Simulation summary

AlB2-type MoB2; r2SCAN; root-mean-square band velocity at E_F 6.96 10⁵ m/s; Drude plasma frequency for E ∥ a 8.13 eV; Drude plasma frequency for E ∥ b 8.13 eV; plasma energy along the c direction 9.08 eV
Sr2AlGeO6 (Fm-3m); r2SCAN; root-mean-square band velocity at E_F 2.38 10⁵ m/s; Drude plasma frequency for E ∥ a 2.32 eV; Drude plasma frequency for E ∥ b 2.32 eV; plasma energy along the c direction 2.32 eV
PaTcGe (Pnma); r2SCAN; root-mean-square band velocity at E_F 2.59 10⁵ m/s
Li2Ti3Sb3 (P63/mcm); r2SCAN; root-mean-square band velocity at E_F 1.10 10⁵ m/s; Drude plasma frequency for E ∥ a 0.98 eV; Drude plasma frequency for E ∥ b 0.98 eV; plasma energy along the c direction 0.71 eV
Rh2H (R-3m); r2SCAN; root-mean-square band velocity at E_F 4.65 10⁵ m/s; Drude plasma frequency for E ∥ a 8.01 eV; Drude plasma frequency for E ∥ b 8.01 eV; plasma energy along the c direction 7.03 eV
HfW3 (Immm); r2SCAN; root-mean-square band velocity at E_F 5.49 10⁵ m/s; Drude plasma frequency for E ∥ a 6.21 eV; Drude plasma frequency for E ∥ b 5.93 eV; plasma energy along the c direction 4.90 eV
Ir2B3 (P63/mmc); r2SCAN; root-mean-square band velocity at E_F 6.41 10⁵ m/s
ScWC2 (P63/mmc); r2SCAN; root-mean-square band velocity at E_F 3.17 10⁵ m/s; Drude plasma frequency for E ∥ a 4.63 eV; Drude plasma frequency for E ∥ b 4.63 eV; plasma energy along the c direction 3.24 eV
ScZrTe3 (R3m); r2SCAN; root-mean-square band velocity at E_F 3.87 10⁵ m/s; Drude plasma frequency for E ∥ a 3.10 eV; Drude plasma frequency for E ∥ b 3.10 eV; plasma energy along the c direction 0.67 eV
AlSiC2 (P-4m2); r2SCAN; root-mean-square band velocity at E_F 5.76 10⁵ m/s; Drude plasma frequency for E ∥ a 5.32 eV; Drude plasma frequency for E ∥ b 5.32 eV; plasma energy along the c direction 1.86 eV
W3Al (Fm-3m); r2SCAN; root-mean-square band velocity at E_F 4.96 10⁵ m/s
Mo2P (P21/m); r2SCAN; root-mean-square band velocity at E_F 4.00 10⁵ m/s; Drude plasma frequency for E ∥ a 3.56 eV; Drude plasma frequency for E ∥ b 4.86 eV; plasma energy along the c direction 2.62 eV
ZnGa4N5 (I-4); r2SCAN; root-mean-square band velocity at E_F 3.21 10⁵ m/s; Drude plasma frequency for E ∥ a 2.98 eV; Drude plasma frequency for E ∥ b 2.98 eV; plasma energy along the c direction 3.04 eV
SrZn4Ge (P-6m2); r2SCAN; root-mean-square band velocity at E_F 8.83 10⁵ m/s; Drude plasma frequency for E ∥ a 4.99 eV; Drude plasma frequency for E ∥ b 4.99 eV; plasma energy along the c direction 6.13 eV
Ga4Si (I4/m); r2SCAN; root-mean-square band velocity at E_F 14.82 10⁵ m/s; Drude plasma frequency for E ∥ a 10.96 eV; Drude plasma frequency for E ∥ b 10.96 eV; plasma energy along the c direction 11.20 eV
Ba2HgTaO6 (Fm-3m); r2SCAN; root-mean-square band velocity at E_F 4.64 10⁵ m/s; Drude plasma frequency for E ∥ a 3.33 eV; Drude plasma frequency for E ∥ b 3.33 eV; plasma energy along the c direction 3.33 eV